{"formula": "YNi6Ge6", "sg": "P6/mmm", "xc": "PET-OMat-S (machine-learned potential)", "remark": "without LO-TO splitting", "highest phonon wavenumber at q = 0 (without LO–TO splitting) [cm⁻¹]": 303}